DFT results

We ran MACE-MPA-0 (machine-learned potential) on tetragonal Ba2SnTiO6 (No. 123) (initial symmetry Pmm2) and found that its formation energy is -2.8 eV/atom.

We ran vdW-DF2 on orthorhombic NaLiMn2S4 (No. 25) (biaxial ε_∥ = -0.5%, (001) plane) (remark: not the ground state) and found that its calculated band gap is 0.0 eV.

We ran PBEsol on AlB2-type TiB2 (P6/mmm) (-3% biaxial strain in the (11-20) plane, other dimensions held) and found that its lowest optical phonon at the zone centre (negative if imaginary) is 553.9 cm⁻¹.

When tetragonal Zr2GeSiO8 (No. 82) (+1.6% strain along [100], no Poisson relaxation) is calculated with rigid-ion Morse (force field), the energy relative to the unstrained cell is 3.981 meV/atom and the uniaxial stress, positive in tension is 7.655 GPa.